Q: What does GFN1-xTB (tight binding) give for Ga2Al2P3Sb (Amm2)?
A: The elastic Debye temperature θ_D is 351.5 K.